First-principles data

Compound & Symmetry & Method & Result \\
\hline
FrIrF6 & C2/m, monoclinic & r²SCAN & theoretical band-gap energy 0.44 eV \\
Ag4Au5Ga & P-1 & r²SCAN & intraband plasma frequency 6.84 eV; root-mean-square Fermi velocity 10.7 ×10⁵ m/s; λ × ρ_0 11.7 ×10⁻¹⁶ Ω m²; lowest plasma frequency ω_p 6.43 eV; ħω_p (max) 7.07 eV; ρ_0λ along the best axis 11.1 ×10⁻¹⁶ Ω m² \\